DFT results

| crystal | space group | theory | σ_abs/V for a small spherical nanoparticle in water at λ = 400–700 nm [μm²/μm³] | σ_abs/V for a small spherical nanoparticle in water at λ = 700–1350 nm [μm²/μm³] |
|---|---|---|---|---|
| TaZn₃Ga₃ | #166 | r2SCAN | 11 | 8.5 |
| Hf₃Mo₂Ga₃ | #193 | r2SCAN | 13 | 3.8 |
| Sn2BiSb2 | R-3m | r²SCAN+rVV10 | 3.9 | 0.93 |
| Sr2Ni2Rh | Immm | r2SCAN | 17 | 5.5 |
| La₂Pt₄InGa₃ | #115 | r2SCAN | 23 | 6.2 |
| ScZnGa | #187 | r2SCAN | 16 | 6.4 |
| V₂WFe | #123 | r2SCAN | 10 | 3.8 |
| Y₃Ag₂Au | #123 | r2SCAN | 34 | 6.9 |
| Mg₅Ag₄Al₄ | #87 | r2SCAN | 8.8 | 2.1 |
| Ca₅Pd₄ | #12 | r2SCAN | 31 | 6.5 |
| CuAg₄Au₄ | #139 | r2SCAN | 38 | 0.85 |
| La₃Mg₄Si₄ | #71 | r2SCAN | 11 | 5.4 |
| Nb₃MoRu | #63 | r2SCAN | 8.3 | 3.0 |
| La₂Ir₃AuGe₄ | #115 | r2SCAN | 20 | 6.4 |
| FeIr2Pt | I-4m2 | r2SCAN | 7.4 | 2.8 |
| Sc₄RuGa₃ | #25 | r2SCAN | 17 | 5.2 |
| Hf₃GeC | #63 | r2SCAN | 14 | 7.1 |
| LaFe₂Ge₂ | #139 | r2SCAN | 16 | 6.1 |
| NbRuPd | #12 | r2SCAN | 8.0 | 3.3 |
| La6GeSe3S2 | C2/m | r²SCAN+rVV10 | 22 | 20 |
| TbSnGe | #63 | r2SCAN | 16 | 5.8 |
| LaGa₃Ge | #63 | r2SCAN | 12 | 3.2 |
| AgNiS₄ | #13 | r2SCAN | 14 | 8.3 |
| CaSc₂Zn₃ | #123 | r2SCAN | 20 | 8.2 |